PBE+D3(BJ) run on AgMg₂Li (Fm3̄m) finished: mean density of states in a window of roughly ±0.2 eV centred on EF = 0.332 states/eV per atom, average band velocity magnitude at EF = 10.47 10⁵ m/s
PBE+D4 run on Mg₄As₂Se (P4/mmm) finished: mean density of states in a window of roughly ±0.2 eV centred on EF = 0.384 states/eV per atom
rev-vdW-DF2 run on SnTaZrSe₆ (P3m1) finished: mean density of states in a window of roughly ±0.2 eV centred on EF = 0.308 states/eV per atom
DFT (LDA) run on Zr₆CN₃ (R3), +0.75% [0001] uniaxial strain finished: mean density of states in a window of roughly ±0.2 eV centred on EF = 0.625 states/eV per atom